[transition-state theory on r2SCAN+rVV10 (no better than guessing on published processes)] clean TiN(100) vs. amorphous Si3N4 (4.3 NH2/nm², 4.3 NH/nm²), initial uptake of RuO4 after the inhibitor butanethiol (100 Pa; a layer with a one-molecule gap in each cell wherever it stays), p_precursor = 10 Pa (remark: this method missed its lab check on sticking probabilities; first steps on ideal surfaces, not a film's selectivity; one patch of a glass that a learned potential made; the limits are for a further step that takes 1 s or no time; the slab has a lower form; this approach missed its lab check on selectivity; uptake on TiN(100) is rough): lower limit of log10 of the uptake rate on TiN(100) over that on Si3N4 at 150 °C = 7.2, lower limit of log10 of the uptake rate on TiN(100) over that on Si3N4 at 250 °C = 6.2, lower limit of log10 of the uptake rate on TiN(100) over that on Si3N4 at 350 °C = 5.3, upper limit of log10 of the uptake rate on TiN(100) over that on Si3N4 at 150 °C = 10.2, upper limit of log10 of the uptake rate on TiN(100) over that on Si3N4 at 250 °C = 8.5, upper limit of log10 of the uptake rate on TiN(100) over that on Si3N4 at 350 °C = 7.3